Calculated properties

| Compound | Symmetry | Theory | Remark | Result |
|---|---|---|---|---|
| Ca2Ga4Rh5 | Fmmm, no. 69 | r2SCAN | - | bare Drude plasma energy 3.01 eV; unscreened plasma energy (minimum over polarisation directions) 2.14 eV; lowest plasmon energy ħω_pl 12.12 eV; negative of the ratio of the real to the imaginary part of the permittivity at 633 nm 0.37; opaque-surface solar absorptance α_sol 40 %; visible light transmittance of a 10 nm film 35 % |
| CsHgNdTe3 | Cmcm, no. 63 | r2SCAN+rVV10 | - | shortest Hg–Te distance 2.80 Å; shortest Nd–Te distance 3.19 Å; shortest Cs–Te distance 3.81 Å |
| Hf2Ni4ZnAl | P-3m1 | r2SCAN | - | bulk modulus 168 GPa |
| Mg5NiPt4 | P4/mmm | r2SCAN | - | mean Bader atomic volume of magnesium 5.1 Å^3; mean Bader atomic volume of nickel 21.9 Å^3; mean Bader atomic volume of platinum 25.8 Å^3 |
| CFe11TiY | Imm2, no. 44 | r2SCAN + SOC | - | magnetocrystalline anisotropy constant 0.52 MJ/m³; E_MAE 0.053 meV per magnetic atom; anisotropy field 0.80 T; κ (magnetic hardness) 0.49; BH_max limit 534 kJ/m³; spin contribution to the magnetization 1.64 T |
| Ag3Bi2KRb2 | R-3m, no. 166 | HSE06 | - | theoretical E_gap 1.54 eV |
| BeCsHoS3 | Cmcm, no. 63 | r2SCAN+rVV10 | 4f levels left out | theoretical minimum direct energy gap 3.02 eV |
| Nd2PaRb2S6 | C2/m, no. 12 | HSE06 | 4f levels left out | theoretical minimum direct energy gap 1.87 eV |
| CrMnO8P2 | P21/m, no. 11 | r2SCAN+U | - | G-modulus 50.9 GPa; elastic modulus (E) 125 GPa; negative ratio of transverse to axial strain 0.22; D_calc 3.74 g/cm3; bulk modulus B 74.7 GPa; universal anisotropy factor AU 1.7 |
| H6MgNa2Pd | P4/mmm, no. 123 | r2SCAN | - | ħω_p 4.22 eV; Fermi-surface rms average of vF 9.65 ×10⁵ m/s; product of resistivity and mean free path 27.4 ×10⁻¹⁶ Ω m²; minimum plasma energy ħω_p 0.76 eV; maximum plasma frequency 5.15 eV; figure of merit ρλ along the optimal transport axis 18.5 ×10⁻¹⁶ Ω m² |
| Co2Ni6Cu3 | R-3m | r2SCAN | - | cell volume per atom 10.8 Å^3/atom |
| AgIrTe4 | P2/m, no. 10 | r2SCAN+rVV10 | - | C46 -7.0 GPa |
| PrB6 | Pm-3m | r2SCAN | - | real relative permittivity (n² − k²) at 633 nm -0.16; absorptive part ε2 of the complex permittivity for 633 nm light 1.0 |
| BiZr3 | I-4, no. 82 | r2SCAN | - | cell volume per atom 24.1 Å^3/atom |
| C20H32MnN6O12 | P-1, no. 2 | r2SCAN+rVV10 | - | Js 0.092 T |
| MgPt2Sn2 | Pmmn, no. 59 | r2SCAN | - | occupation n_5d per Pt atom 9.2; centre of gravity of the occupied Pt 5d states with respect to the Fermi energy -3.70 eV; occupation n_5s per Sn atom 1.5; centre of gravity of the occupied Sn 5s states with respect to the Fermi energy -7.88 eV; occupation n_5p per Sn atom 2.8; centre of gravity of the occupied Sn 5p states with respect to the Fermi energy -3.90 eV |